{"formula": "monoclinic GaBiO₃", "sg": "Pc, no. 7", "xc": "r²SCAN", "electronic permittivity": 5.04, "lowest optical vibration at Γ [cm⁻¹]": 54, "highest vibration at Γ, with the longitudinal shift [cm⁻¹]": 721, "mean frequency of the polar vibrations [cm⁻¹]": 89}
{"formula": "CaY2Au6", "sg": "I4/mmm", "xc": "r²SCAN", "density [g/cm³]": 12.33, "energy above competing phases [meV/atom]": 23, "cohesive energy [eV/atom]": 4.25, "states at Fermi level [per eV per atom]": 0.35}
{"formula": "β-MoGe2", "sg": "I4/mmm", "xc": "Boltzmann transport at a constant relaxation time (r2SCAN's bands fitted to HSE06's, with spin-orbit coupling)", "complexity factor with 10²⁰ holes per cm³ at 600 K": 1.6}
{"formula": "monoclinic GaCs₃S₃", "sg": "C2/m, no. 12", "case": "(111̄) slab", "xc": "r²SCAN", "surface energy [J/m²]": 0.2}
{"formula": "orthorhombic MoTaO₄", "sg": "Cmmm, no. 65", "xc": "r2SCAN+U", "density [g/cm³]": 7.87, "energy above competing phases [meV/atom]": 30}
{"formula": "hexagonal GaInHf₄C₂", "sg": "P6̄m2, no. 187", "case": "(202̄1) slab", "xc": "GGA-PBEsol", "surface energy [J/m²]": 2.1}
{"formula": "monoclinic Sc₆O₄Se₅", "sg": "C2/m, no. 12", "xc": "r2SCAN+rVV10", "formation energy [eV per atom]": -2.8}
{"formula": "perovskite calcium manganese oxide", "sg": "Pnma, no. 62", "case": "(101) slab", "xc": "r2SCAN+U", "remark": "may be polar", "surface energy [J/m²]": 1.5}